{"formula": "tetragonal CrMoO6", "sg": "P4mm, No. 99", "xc": "TPSS", "calculated Eg [eV]": 0.00}
{"formula": "Sr2NF", "sg": "R-3m", "xc": "DFT (PBE)", "calculated Eg [eV]": 1.47}